crystal; space group; theory; result; measured
TaNi3; Cmcm; r2SCAN; heat of formation -0.3 eV/atom; -
LiMn2O4; C2/m; r²SCAN+U; calculated density 4.56 g/cm^3; LiMn2O4 (spinel, Fd-3m): density 4.2 g/cm³ (theoretical (X-ray) density)
FeCr3S6; I4_1/amd; r2SCAN; heat of formation -0.9 eV/atom; -
HfIrPt2; P4/mmm; r2SCAN; magnetic moment 0.0 Bohr magnetons per atom; -